Simulation summary

* Li4MoRu3P4 (Amm2): r²SCAN density of electronic states g(E) within roughly 0.4 eV on either side of the Fermi level 0.449 states/eV per atom
* Mg10TlIn (C2), (001) plane strained biaxially by -3.6%: PBEsol density of electronic states g(E) within roughly 0.4 eV on either side of the Fermi level 0.378 states/eV per atom, average of the two in-plane principal stresses (tension taken as positive) -2.182 GPa
* RhCo (R-3m): vdW-DF-cx density of electronic states g(E) within roughly 0.4 eV on either side of the Fermi level 1.443 states/eV per atom, largest on-site spin moment 1.573 μB
* WFe (Cmmm): PBEsol density of electronic states g(E) within roughly 0.4 eV on either side of the Fermi level 0.840 states/eV per atom, largest on-site spin moment 1.881 μB